Task: estimate the r2SCAN+rVV10 result for a surface Hf atom (bonded to 6 O, and to O of the adsorbate; 1.8 Å below the adsorbate-free surface's top heavy atom; one of 2 alike) beside reacted EtCOOH (split into C3H5O2 (on Hf) and H (on O)) on HfO2(-111) (monoclinic, hydroxylated, 2.3 terminal OH nm⁻² + 2.3 bridging OH nm⁻²) (adsorption density 0.76 nm⁻²) (remark: other products may be lower).
Answer: shortest Hf-O bond distance 2.07 Å, longest Hf–O bond length 2.26 Å and Hf–O bond length to the adsorbate 2.20 Å